Computed values

Task: estimate the DFT (r2SCAN) result for L12 Ni3In ([001] axis strained uniaxially by -2.4%).
Answer: min. optical phonon freq. at Γ (imag. as negative) 135.2 cm⁻¹

Task: estimate the PBEsol+D3(BJ) result for CsPSSe2 [Immm] (remark: doubtful: it relaxed to a cell whose proportions differ from the given one's by over 8%).
Answer: theoretical energy band gap 0.87 eV